gas-phase ligand-exchange reaction SiBr₄ + AlH(CH₃)₂ → SiHBr₃ + Al(CH₃)₂Br by ωB97M-V//ωB97X-D3(BJ) (remark: not checked against measurements) => transition-state enthalpy at 298 K (relative to the separated reactants, singlet path, step 2 of 2) -9.4 kJ/mol
the gas-phase ligand exchange SiF4 + Al(CH3)2Cl → SiClF3 + Al(CH3)2F by ωB97M-V//ωB97X-D3(BJ) (remark: not checked against measurements) => transition-state enthalpy at 298 K (relative to the separated reactants, singlet path, step 1 of 2) 15.9 kJ/mol
gas-phase ligand-exchange reaction MoF₆ + AlH₃ → MoHF₅ + AlH₂F by PBE0-D3(BJ)//ωB97X-D3(BJ) (remark: not checked against measurements) => transition-state enthalpy at 298 K (relative to the separated reactants, singlet path, step 2 of 2) -91.9 kJ/mol
gas-phase reaction Hf(N(CH3)2)4 + cyclo[NHSiH2NHSiH2] → Hf(NHSiH2NHSiH2N(CH3)2)(N(CH3)2)3, second reactant: a molecular model of a silazane ring of two Si; surface modeled: silicon nitride by PBE0-D3(BJ)//ωB97X-D3(BJ) (remark: not checked against measurements; a structure keeps a stray imaginary mode) => transition-state enthalpy at 298 K (relative to the separated reactants, singlet path, step 2 of 2) -76.4 kJ/mol
ligand-exchange reaction Ir(acac)(CO)₂ + SiH₂I₂ → IrI(CO)₂ + SiH₂IOC(CH₃)(CHC(CH₃)(O)) in the gas phase, acac: acetylacetonate by ωB97M-V//ωB97X-D3(BJ) (remark: not checked against measurements) => transition-state enthalpy at 298 K (relative to the separated reactants, singlet path, step 2 of 2) 60.8 kJ/mol
gas-phase addition of H₂ to rhodium mono(acetylacetonate) producing RhH₂(acac), acac: acetylacetonate by PBE0-D3(BJ)//ωB97X-D3(BJ) (remark: the same calculation in ωB97M-V missed its lab check on activation energies; a ground state's spin is unsure) => transition-state enthalpy at 298 K (relative to the separated reactants, triplet path, step 2 of 2) -37.4 kJ/mol
the gas-phase ligand exchange Rh(C2H4)2Cp + Al(CH3)3 → Rh(C2H4)2(CH3) + Al(CH3)2Cp by PBE0-D3(BJ)//ωB97X-D3(BJ) (remark: not checked against measurements) => transition-state enthalpy at 298 K (relative to the separated reactants, singlet path, step 1 of 2) 72.4 kJ/mol
gas-phase oxidative addition WCp2 + SiH4 → WH(SiH3)Cp2 by r2SCAN-D4//ωB97X-D3(BJ) (remark: the same calculation in ωB97M-V missed its lab check on activation energies; part of the path wasn't followed, so the barrier may be higher; strong spin-orbit coupling is left out) => transition-state enthalpy at 298 K (relative to the separated reactants, triplet path) 33.8 kJ/mol
the gas-phase oxidative addition RhCp + CH4 → RhH(CH3)Cp by r2SCAN-D4//ωB97X-D3(BJ) (remark: the same calculation in ωB97M-V missed its lab check on activation energies; DFT didn't confirm the whole path; part of the path wasn't followed, so the barrier may be higher) => transition-state enthalpy at 298 K (relative to the separated reactants, triplet path, step 2 of 2) -21.2 kJ/mol
vapor-phase conversion of Ru(CH₂CHCH₂)₂ into RuH₂(CH₂CHCH₂)₂ via H₂ oxidative addition by ωB97M-V//ωB97X-D3(BJ) (remark: this method missed its lab check on activation energies) => transition-state enthalpy at 298 K (relative to the separated reactants, singlet path, step 2 of 2) -64.9 kJ/mol
gas-phase ligand-exchange reaction TiCl₄ + Al(C₂H₅)₃ → Ti(C₂H₅)Cl₃ + Al(C₂H₅)₂Cl by PBE0-D3(BJ)//ωB97X-D3(BJ) (remark: not checked against measurements) => transition-state enthalpy at 298 K (relative to the separated reactants, singlet path, step 1 of 2) -21.9 kJ/mol
the gas-phase ligand exchange Rh(CH2CHCH2)3 + AlCl3 → Rh(CH2CHCH2)2Cl + Al(CH2CHCH2)Cl2 by ωB97M-V//ωB97X-D3(BJ) (remark: not checked against measurements) => transition-state enthalpy at 298 K (relative to the separated reactants, singlet path, step 1 of 2) -55.1 kJ/mol
gas-phase ligand exchange NiCp2 + AlH3 → NiHCp + AlH2Cp by r2SCAN-D4//ωB97X-D3(BJ) (remark: not checked against measurements) => transition-state enthalpy at 298 K (relative to the separated reactants, triplet path, step 1 of 2) -7.8 kJ/mol
gas-phase reaction HfCpCl3 + cyclo[OSiH2OSiH2OSiH2OSiH2] → Hf(OSiH2OSiH2OSiH2OSiH2Cl)CpCl2, second reactant: a molecular model of a siloxane ring of four Si; surface modeled: silica by r2SCAN-D4//ωB97X-D3(BJ) (remark: not checked against measurements; part of the path wasn't followed, so the barrier may be higher) => transition-state enthalpy at 298 K (relative to the separated reactants, singlet path) 60.5 kJ/mol
gas-phase abstraction from HfI₄ by atomic hydrogen to form HfI₃ and HI by PW6B95-D3(BJ)//ωB97X-D3(BJ) (remark: the same calculation in ωB97M-V missed its lab check on activation energies; the saddle lies below the separated products; a lower saddle may exist; part of the path wasn't followed, so the barrier may be higher; strong spin-orbit coupling is left out) => transition-state enthalpy at 298 K (relative to the separated reactants, doublet path) 44.7 kJ/mol
the gas-phase silylation Rh(hfac)(CO)2 + Si2H6 → Rh(SiH3)(CO)2 + SiH3OC(CF3)(CHC(CF3)(O)), hfac: hexafluoroacetylacetonate by PW6B95-D3(BJ)//ωB97X-D3(BJ) (remark: not checked against measurements) => transition-state enthalpy at 298 K (relative to the separated reactants, singlet path, step 1 of 2) 66.6 kJ/mol